Simulation summary

Calculations on the neutral W vacancy in tetragonal NbW2 [I4/mmm, #139] (supercell of 27 atoms, under tungsten-rich conditions) with vdW-DF2 (remark: doubtful: it includes the strain energy of another functional's geometry) yield an E_form of 2.94 eV. With rSCAN, we obtain for the neutral Sn vacancy (6-fold site) in spinel tin(IV) nitride [Fd-3m, #227] (supercell of 28 atoms, under tin-rich conditions) (remark: doubtful: it includes the strain energy of another functional's geometry) an E_form of 7.84 eV. With PET-OMat-S (machine-learned potential), we obtain for neutral Ge on the Si site (site 1 of 7) in monoclinic GeSi7 [C2/m, #12] (supercell of 32 atoms, under germanium-rich conditions) an E_form of 0.06 eV. Calculations on a neutral C interstitial defect in orthorhombic Fe2CoNiB2 [Fmm2, #42] (36-atom cell, μi = μi(pure element)) with MACE-MPA-0 (machine-learned potential) yield an E_form of 2.58 eV. With DFT-r2SCAN, we obtain for the neutral Se vacancy in hexagonal TiMoS2Se2 [P-6m2, #187] (24-atom cell, μi = μi(pure element)) (remark: doubtful: it includes the strain energy of another functional's geometry) an E_form of 3.00 eV. Calculations on a neutral Al interstitial in Ti4InAlN2 [P-6m2] (32-atom cell, from the pure elements) with DFT-PBE yield an E_form of 2.52 eV. With DFT (LDA), we obtain for the neutral Pd vacancy (4-fold site) in trigonal Pd2Si (palladium silicide) [P31m, #157] (supercell of 27 atoms, under palladium-rich conditions) an E_form of 1.70 eV. With DFT-r2SCAN, we obtain for the neutral Cd self-interstitial in cubic PdCd3 [Pm-3m, #221] (supercell of 32 atoms, under palladium-rich conditions) an E_form of 2.83 eV. With SevenNet-0 (machine-learned potential), we obtain for the neutral Al self-interstitial in hexagonal Ti2AlN [P63/mmc, #194] (32-atom cell, μi = μi(pure element)) an E_form of 2.15 eV. Calculations on the neutral Rh vacancy (next to 10 Pt and 2 Rh) in tetragonal Pt5Rh3 [I4/mmm, #139] (supercell of 32 atoms, under platinum-rich conditions) with DFT-r2SCAN yield an E_form of 0.78 eV. With DFT (LDA), we obtain for the neutral Ge self-interstitial in triclinic SiGe [P1, #1] (supercell of 36 atoms, under germanium-rich conditions) (remark: doubtful: it includes the strain energy of another functional's geometry) an E_form of 2.64 eV. With r²SCAN+SOC, we obtain for the neutral Cu vacancy (next to 8 Al) in orthorhombic IrCu5Al6 [Pmmm, #47] (24-atom cell, μi = μi(pure element)) (remark: doubtful: it includes the strain energy of another functional's geometry) an E_form of 0.10 eV. Calculations on the neutral Co vacancy in rhombohedral CoAl (cobalt aluminide) [R-3m, #166] (supercell of 32 atoms, under cobalt-rich conditions) with PET-OMat-S (machine-learned potential) yield an E_form of 1.36 eV. Calculations on the neutral Al vacancy (site 3 of 4) in trigonal Al4Se3S [P3m1, #156] (32-atom cell, μi = μi(pure element)) with r²SCAN+rVV10 (remark: doubtful: it includes the strain energy of another functional's geometry) yield an E_form of 2.87 eV. With rSCAN, we obtain for a neutral Ba interstitial in BaI2 [P31m] (27-atom cell, Ba-rich) (remark: doubtful: it includes the strain energy of another functional's geometry) an E_form of 0.74 eV. With DFT-PBE, we obtain for neutral Na on the Cr site in tetragonal NaCrN2 [I-42d, #122] (32-atom cell, μi = μi(pure element)) (remark: doubtful) an E_form of 1.83 eV. With DFT-PBE, we obtain for a neutral single vacancy (site 1 of 3) in open-framework silicon (Si24) [Cmcm, #63] (36-atom cell, μi = μi(pure element)) an E_form of 3.51 eV. With rev-vdW-DF2, we obtain for neutral Te on the Sn site in trigonal SnWS2TeSe [P3m1, #156] (24-atom cell, μi = μi(pure element)) (remark: doubtful: it includes the strain energy of another functional's geometry) an E_form of 0.61 eV. With PET-OMat-S (machine-learned potential), we obtain for the neutral C vacancy in rhombohedral Hf2Ti2CN3 [R-3m, #166] (32-atom cell, μi = μi(pure element)) an E_form of 1.94 eV. Calculations on the neutral As vacancy (site 2 of 2) in orthorhombic Al5P2As3 [Imm2, #44] (30-atom cell, μi = μi(pure element)) with MACE-MPA-0 (machine-learned potential) yield an E_form of 3.42 eV. With DFT-r2SCAN, we obtain for the neutral Si vacancy in beta-silicon nitride (supercell of 28 atoms, under nitrogen-rich conditions) (remark: doubtful) an E_form of 8.91 eV. Calculations on the neutral Sn vacancy (site 3 of 3) in orthorhombic Sn3GeO8 [Pmmm, #47] (24-atom cell, μi = μi(pure element)) with DFT-PBE (remark: doubtful: it includes the strain energy of another functional's geometry) yield an E_form of 11.74 eV. Calculations on neutral Zr on the W site in C15 ZrW2 (supercell of 24 atoms, under tungsten-rich conditions) with DFT-r2SCAN yield an E_form of 1.59 eV. With DFT-PBE, we obtain for neutral Os on the Sb site in skutterudite EuOs4Sb12 (34-atom cell, μi = μi(pure element)) an E_form of 1.85 eV.